Simulation summary

monoclinic Al3BN2Sb2 (#8) | optB88-vdW | density of states N(E) averaged over approximately EF ± 0.2 eV 0.233 states/eV per atom
orthorhombic WSi3C4 (#38) | r²SCAN+SOC | density of states N(E) averaged over approximately EF ± 0.2 eV 0.286 states/eV per atom
tetragonal Ta2VMo3 (#123) | DFT-r2SCAN | density of states N(E) averaged over approximately EF ± 0.2 eV 0.707 states/eV per atom | isotropically averaged Drude plasma energy 7.635 eV | basal-plane Drude plasma energy ħω_p 7.837 eV | bare c-axis plasma frequency ωp,c 7.214 eV | direction-averaged resistivity scaling figure of merit (ρ0λ) 6.892 10⁻¹⁶ Ω m² | (ρλ)_ab 6.582 10⁻¹⁶ Ω m²
tetragonal TiNb3C2N2 (#123) | DFT-r2SCAN | density of states N(E) averaged over approximately EF ± 0.2 eV 0.371 states/eV per atom
Zr2CO (R-3m), -0.5% uniaxial strain along [0001] | DFT-PBEsol | density of states N(E) averaged over approximately EF ± 0.2 eV 0.295 states/eV per atom | mean Fermi velocity ⟨vF⟩ 6.929 10⁵ m/s | isotropically averaged Drude plasma energy 6.067 eV | basal-plane Drude plasma energy ħω_p 6.839 eV | bare c-axis plasma frequency ωp,c 4.109 eV | direction-averaged resistivity scaling figure of merit (ρ0λ) 11.04 10⁻¹⁶ Ω m²
tetragonal Zr2PdH2 (#139) | DFT-PBEsol | density of states N(E) averaged over approximately EF ± 0.2 eV 0.606 states/eV per atom | isotropically averaged Drude plasma energy 4.942 eV | basal-plane Drude plasma energy ħω_p 5.039 eV | bare c-axis plasma frequency ωp,c 4.744 eV | direction-averaged resistivity scaling figure of merit (ρ0λ) 9.552 10⁻¹⁶ Ω m² | (ρλ)_ab 9.332 10⁻¹⁶ Ω m²
rhombohedral BaInPdCd (#160) | GAM | density of states N(E) averaged over approximately EF ± 0.2 eV 0.696 states/eV per atom | mean Fermi velocity ⟨vF⟩ 4.432 10⁵ m/s
tetragonal MgCuSi (#129) | DFT-PBEsol | density of states N(E) averaged over approximately EF ± 0.2 eV 0.280 states/eV per atom